DFT results

r2SCAN predicts that the (121) surface of PrScO3 (space group Pnma) (remark: 4f levels left out) has an ionisation energy of 6.1 eV.

r²SCAN, against HSE06's band edges gives N_i in tetragonal DyNbO4 (remark: 4f levels left out) a donor ionization energy ΔED from the conduction band edge of 3.31 eV, an acceptor level above the VBM of 2.66 eV and a depth of the deepest CTL from the closest band edge of 2.66 eV.

r2SCAN predicts that Ta2Ni3Ge (space group P63/mmc) has a maximum local moment m_max of 0.59 μ_B, a Js of 0.44 T, a Fermi-level spin polarization magnitude of 3 % and a lowest energy among non-FM spin configurations, referenced to FM of 20 meV per magnetic atom.

r2SCAN gives YMgSn (space group P-62m) a formation energy per atom of -0.6 eV atom⁻¹.

r²SCAN+U gives RbCrF6 (space group R-3) a formation energy per atom of -2.6 eV atom⁻¹.

r2SCAN predicts that F_i in ordered Hf2.5Zr0.5C2 (space group C2/m) has a binding energy of a single interstitial F atom of 4.38 eV, a V(host + one F atom) − V(host) of 2.1 Å3 and a M_tot(host cell + one F atom) − M_tot(host cell) of 1.05 μ_B.

r2SCAN predicts that CoPd15Se32 (space group P-1) has a V/N of 21 Å³/atom.

r2SCAN gives Ba15VGe16Si16 (space group P1) a V/N of 26 Å³/atom.

r2SCAN predicts that the (10-12) surface of Sc5Si3 (space group P63/mcm) has a surface energy σ of 1.4 J m-2.

r2SCAN gives BaTi2O5 (space group C2) a degree of elongation of the equilibrium particle shape of 1.14 and a 5 nm particle formation energy of -3.292 eV atom⁻¹.

r2SCAN gives FeCo4 (space group I4/m) a rigidity modulus of 110 GPa and an elastic modulus (E) of 279 GPa.

r2SCAN predicts that CaNi7O12 (space group Im-3) has a total magnetic moment per atom of 0.3 μB per atom.